Relaxed structures from a DFT study of Hf on Ga's site next to Zn on Ga's site in Ga2O3 (C2/m); on the Ga site with 4 O at a mean 1.84 Å and the Ga site with 6 O at a mean 2.00 Å

They can include metastable forms, forms that only their symmetry keeps from distorting, and reference structures, such as a clean host or a free molecule. Many lattices were held, and may come from another functional. Learned potentials proposed many of the starting structures, and made any amorphous part.

A supercell with the defect (66 Ga, 1 Hf, 102 O and 1 Zn atoms, charge +1, net moment 1 μB), relaxed in HSE06:
170
Lattice="-3.3507 -4.5598 -11.2842 -1.3888 -12.1593 5.641 -10.8679 6.0797 -5.6454" pbc="T T T"
Ga -13.514 1.516 -15.262
O -13.066 -4.563 -13.495
O -13.079 -1.513 -13.496
O -13.052 1.527 -13.49
Ga -10.197 -3.027 -12.93
Ga -10.172 -0.007 -12.948
O -9.189 -1.528 -12.644
Ga -13.421 -6.089 -12.351
O -9.236 -4.557 -12.439
Ga -13.419 -3.033 -12.355
Ga -13.396 0.01 -12.334
O -11.539 -6.073 -11.653
O -5.337 -4.532 -11.657
O -11.551 -3.026 -11.661
O -11.513 -0.001 -11.651
O -7.341 -6.08 -11.018
O -13.563 -7.595 -10.928
O -13.611 -4.555 -10.935
O -7.408 -3.035 -10.926
O -13.576 -1.515 -10.924
Ga -11.777 -4.549 -10.288
Ga -11.696 -10.661 -10.246
Ga -11.671 -7.615 -10.24
Ga -5.543 -6.084 -10.241
Ga -5.516 -3.044 -10.24
Ga -11.685 -1.508 -10.244
Ga -11.691 1.524 -10.233
O -9.767 -4.476 -10.124
O -9.819 -7.668 -9.861
O -3.638 -6.08 -9.912
O -9.765 -1.497 -9.921
O -9.776 1.531 -9.919
Ga -8.814 -9.163 -9.713
Zn -8.722 -6.112 -9.714
Ga -8.718 -2.967 -9.641
Ga -8.786 0.024 -9.619
O -12.032 -12.177 -9.075
O -12.082 -9.147 -9.098
O -5.905 -7.599 -9.068
O -12.016 -6.049 -9.114
O -5.88 -4.557 -9.085
O -11.991 -3.047 -9.096
O -5.9 -1.528 -9.081
O -12.024 0.002 -9.081
O -12.017 3.045 -9.079
O -8.329 -12.199 -7.855
O -8.323 -9.208 -7.915
O -8.34 -3.01 -7.866
O -8.312 0.013 -7.85
O -8.313 -5.969 -7.843
Ga -5.447 -10.645 -7.311
Ga -11.652 -9.158 -7.333
Ga -5.37 -7.592 -7.315
Ga -11.64 -6.039 -7.334
Ga -5.444 -4.553 -7.308
Ga -11.568 -3.027 -7.309
Ga -5.444 -1.518 -7.308
Ga -11.567 0.005 -7.307
Ga -11.55 3.034 -7.308
O -10.571 -4.558 -7.075
O -4.456 -12.16 -7.02
O -10.584 -10.632 -7.027
O -4.447 -9.134 -7.016
O -10.69 -7.6 -7.046
O -4.437 -6.058 -7.01
O -4.454 -3.034 -7.017
O -10.577 -1.514 -7.022
O -10.564 1.513 -7.025
O -10.56 4.553 -7.029
Hf -8.68 -7.584 -6.776
Ga -8.659 -13.711 -6.695
Ga -8.674 -10.714 -6.687
Ga -8.664 -4.487 -6.676
Ga -2.551 -3.036 -6.69
Ga -8.673 -1.488 -6.688
Ga -8.663 1.526 -6.684
O -6.771 -13.679 -6.012
O -6.789 -10.638 -6.011
O -12.925 -9.125 -5.998
O -6.72 -7.604 -6.007
O -12.919 -6.065 -6.006
O -6.78 -4.55 -5.998
O -6.783 -1.521 -6.004
O -6.777 1.514 -5.994
O -8.834 -12.165 -5.279
O -8.832 -9.136 -5.258
O -2.703 -4.557 -5.278
O -8.832 -3.027 -5.283
O -2.702 -1.515 -5.287
O -8.831 -0.002 -5.273
O -8.825 3.027 -5.274
O -8.832 -6.064 -5.239
Ga -6.939 -12.174 -4.593
Ga -6.925 -9.139 -4.565
Ga -13.073 -7.598 -4.594
Ga -6.921 -6.054 -4.557
Ga -6.931 -3.028 -4.588
Ga -6.945 -0.001 -4.596
Ga -6.94 3.03 -4.588
O -5.009 -15.196 -4.267
O -5.033 -12.17 -4.268
O -5.029 -9.12 -4.265
O -11.149 -7.595 -4.294
O -5.025 -6.075 -4.264
O -11.157 -4.553 -4.299
O -5.029 -3.043 -4.279
O -11.162 -1.52 -4.277
O -11.16 1.52 -4.268
O -5.045 -0.006 -4.248
Ga -4.025 -13.679 -3.979
Ga -4.063 -10.646 -3.972
Ga -10.183 -9.118 -3.96
Ga -4.041 -7.598 -3.982
Ga -10.189 -6.068 -3.954
Ga -4.035 -4.556 -3.981
Ga -10.178 -3.036 -3.983
Ga -4.046 -1.523 -4.005
Ga -10.179 -0.001 -3.982
Ga -10.171 3.039 -3.989
O -7.276 -10.653 -3.431
O -7.274 -7.598 -3.443
O -7.278 -4.54 -3.426
O -7.258 -1.507 -3.416
O -7.269 1.502 -3.416
O -3.569 -13.672 -2.204
O -3.579 -10.643 -2.207
O -9.7 -9.119 -2.202
O -3.578 -7.603 -2.211
O -9.707 -6.08 -2.2
O -3.577 -4.553 -2.212
O -9.704 -3.04 -2.217
O -3.586 -1.513 -2.244
O -3.619 1.485 -2.203
Ga -6.829 -10.64 -1.652
Ga -6.825 -7.598 -1.659
Ga -6.817 -4.556 -1.653
Ga -6.84 -1.538 -1.638
O -5.845 -12.161 -1.364
O -5.84 -9.121 -1.379
O -5.833 -6.079 -1.38
O -11.945 -4.55 -1.39
O -5.832 -3.036 -1.351
Ga -3.928 -9.118 -1.05
Ga -3.916 -6.078 -1.061
Ga -3.898 -3.027 -1.061
Ga -3.939 -12.158 -1.044
Ga -10.048 -7.602 -1.042
Ga -10.044 -4.557 -1.047
Ga -3.859 -0.031 -1.04
O -2.036 -9.123 -0.371
O -8.166 -7.611 -0.366
O -2.035 -6.088 -0.367
O -8.167 -4.571 -0.371
O -2.006 -3.069 -0.365
O -4.083 -4.57 0.343
O -4.099 -10.64 0.363
O -4.091 -7.606 0.358
O -10.224 -6.095 0.355
Ga -2.208 -10.635 1.046
Ga -2.205 -7.599 1.044
Ga -2.201 -4.56 1.043
O -6.423 -9.139 1.371
O -6.44 -6.129 1.355
Ga -5.435 -10.653 1.657
Ga -5.429 -7.627 1.651
O -2.526 -12.157 2.203
O -2.55 -9.121 2.202
O -2.544 -6.081 2.2
Ga -2.05 -12.157 3.972
Ga -2.083 -9.123 3.974
